DFT results

| Formula | Symmetry | System | Theory | Remark | Result |
|---|---|---|---|---|---|
| monoclinic HfO2 | - | defect pair of a substitutional barium impurity at the hafnium site and a hydrogen interstitial defect (Ba_{Hf}–H_{i}), spin magnetic moments of 1 and 0 μB in charge states 0 and -1, respectively, metastable in charge state -1 | DFT-r2SCAN | one charge is never the lowest (negative U); such energies were too low in their lab check | vertical PL energy, conduction band electron captured by the defect at q = 0 2.41 eV |
| monoclinic ZrO2 | P21/c | Pd on Zr's site, net spin 1 μB at charge -1 and 0 μB at charge -2, in a metastable form at charge -2 | DFT-HSE06 | a lower electronic state was found; the host also self-traps holes; such energies were too low in their lab check | vertical emission energy for radiative capture of a hole by the defect in charge state -2 2.12 eV; E_opt (vertical), hole photoionization to the valence band from charge -1 4.21 eV |
| β-Ga2O3 | C2/m | Ir on Ga's site, on the Ga site with 6 O neighbours at a mean 2.00 Å, net spin 1 μB at charge +1 and 0 μB at charge 0 | HISS | the host also self-traps holes; such values missed their lab check | vertical emission energy for radiative capture of a hole by the defect in charge state 0 1.96 eV; E_opt (vertical), hole photoionization to the valence band from charge +1 3.69 eV |
| Hf1 O4 Zr1 | Pc | substitutional tantalum impurity at the hafnium site (Ta_{Hf}), M_tot = 1 μ_B at q = 0, M_tot = 2 μ_B at q = -1 | DD-r2SCAN | such values missed their lab check | vertical PL energy, conduction band electron captured by the defect at q = 0 0.12 eV; vertical defect-to-conduction-band transition energy, initial charge -1 1.81 eV |
| 4H-SiC | - | defect pair of a substitutional vanadium impurity at the silicon site and a silicon monovacancy, Si(h) and Si(k) sites, total magnetization 2 μ_B (q = -1) and 1 μ_B (q = -2) | DFT-r2SCAN | the spin is unsure; such energies were too low in their lab check | vertical PL energy, conduction band electron captured by the defect at q = -1 0.33 eV; vertical defect-to-conduction-band transition energy, initial charge -2 0.99 eV; vertical emission energy for radiative capture of a hole by the defect in charge state -2 1.62 eV; E_opt (vertical), hole photoionization to the valence band from charge -1 2.28 eV |
| B1 MgO | - | magnesium monovacancy (V_{Mg}), M_tot = 1 μ_B at q = -1, M_tot = 0 μ_B at q = -2 | DFT-r2SCAN | less sure for a partly filled level; such energies were too low in their lab check | vertical PL energy, conduction band electron captured by the defect at q = -1 4.47 eV; E_opt (vertical), hole photoionization to the valence band from charge -1 1.23 eV |
| diamond cubic Si | Fd-3m | defect pair of a substitutional boron impurity and a substitutional platinum impurity (B_{Si}–Pt_{Si}), M_tot = 0 μ_B at q = +1, M_tot = 1 μ_B at q = 0 | HISS | such values missed their lab check | vertical PL energy, conduction band electron captured by the defect at q = +1 0.96 eV; vertical defect-to-conduction-band transition energy, initial charge 0 1.16 eV; vertical emission energy for radiative capture of a hole by the defect in charge state 0 0.26 eV; E_opt (vertical), hole photoionization to the valence band from charge +1 0.46 eV |
| N2 O1 Si2 | Cmc2_1 | substitutional nickel impurity at the silicon site (Ni_{Si}), M_tot = 4 μ_B at q = 0, M_tot = 3 μ_B at q = -1 | HISS | the spin is unsure; such values missed their lab check | vertical PL energy, conduction band electron captured by the defect at q = 0 4.92 eV; vertical defect-to-conduction-band transition energy, initial charge -1 6.82 eV; vertical emission energy for radiative capture of a hole by the defect in charge state -1 0.61 eV; E_opt (vertical), hole photoionization to the valence band from charge 0 2.51 eV |